First-principles data

compound  space group  system  method  remark  result
MgSSeTe$_2$Zn$_3$  Amm2  -  HSE06  -  mean electron mass 0.16 electron masses
Hg$_2$SeTe$_3$Zn$_2$  P-4m2  -  PBEsol  -  lowest optical phonon at the zone centre (negative if imaginary) 19.34 cm⁻¹
HfNi$_2$Si$_2$  I4/mmm  -2% axial strain in the [001] direction  HSE06  -  volume 13.3 Å³ per atom
B$_3$N$_2$P  Imm2  -  GFN1-xTB (tight binding)  without LO-TO splitting  top optical phonon 982 cm⁻¹
Cu$_2$PbSe$_2$SiTe$_2$  C2  -  optB86b-vdW+U  -  mean electron mass 0.23 electron masses
SrCoSi6  P4/mmm  -  PET-OMat-S (machine-learned potential)  -  energy of formation -0.18 eV per atom
Zr2MoIn  P4/mmm  -  PBEsol  -  density 8.240 g/cm³; mean distance to the nearest neighbour 2.909 Å; lattice constant a 3.442 Å; lattice constant c 6.690 Å; mean distance from the Mo site to its 8 nearest neighbours 2.863 Å
Cl$_6$CsNa$_2$Rh  R-3  pressurized to 6 GPa  PBEsol  -  volume 22.6 Å³ per atom
Mo$_2$Ta  P4/mmm  -  PET-OMat-S (machine-learned potential)  -  elastic constant C44 68.02 GPa; Poisson's ratio (Hill average) 0.339; longitudinal speed of sound in a polycrystal 5.249 km/s; transverse speed of sound in a polycrystal 2.593 km/s; elastic Debye temperature 340.5 K
Ag$_2$As$_3$CuSr$_3$  R32  -1% equibiaxial strain in (10-10)  PET-OMAD-S (machine-learned potential)  without LO-TO splitting  top optical phonon 230 cm⁻¹
As$_4$CdGeHgSn  I-4  -  PET-MAD-S 1.6 (machine-learned potential)  -  energy of formation -0.07 eV per atom
HfO$_4$Zr  I-4m2  -  r²SCAN  -  lowest optical phonon at the zone centre (negative if imaginary) 131.1 cm⁻¹; mean lattice thermal conductivity at 300 K 15.39 W/(m K); lattice thermal conductivity across the c axis at 300 K 18.99 W/(m K); lattice thermal conductivity along the c axis at 300 K 8.195 W/(m K); mean lattice thermal conductivity at 300 K with a single isotope of each element 15.51 W/(m K)
Ga6PNSb4  C222  -  MACE-MPA-0 (machine-learned potential)  -  longitudinal speed of sound in a polycrystal 4.113 km/s; transverse speed of sound in a polycrystal 2.121 km/s; elastic Debye temperature 243.2 K
B$_6$Ta$_2$W  R-3m  -  PET-OMat-S (machine-learned potential)  -  energy of formation -0.44 eV per atom
CuNi$_2$Pb  I4/mmm  -  LDA  -  calculated band gap 0.00 eV
NbSi  P2$_1$3  -  PBEsol  -  resistivity at 300 K 44.7 μΩ cm